Within PBEsol, Al$_2$GaP$_2$As (space group P3m1) is found to have a calculated band gap of 1.3 eV.